First-principles data

| Compound | Space group | Functional | ε″ (interband, 0.5 eV) | ε″ (interband, 0.75 eV) | ε″ (interband, 1 eV) | ε″ (interband, 1.25 eV) | ε″ (interband, 1.5 eV) | ε″ (interband, 2 eV) |
|---|---|---|---|---|---|---|---|---|
| Sc2ZrRh3 | Cmmm | r2SCAN | 60 | 29 | 22 | 18 | 15 | 11 |